DFT results

[r²SCAN] PbFCl-type NdSF: mean net atomic charge of Nd from Bader analysis = 2.13 e, mean net atomic charge of S from Bader analysis = -1.29 e, mean net atomic charge of F from Bader analysis = -0.84 e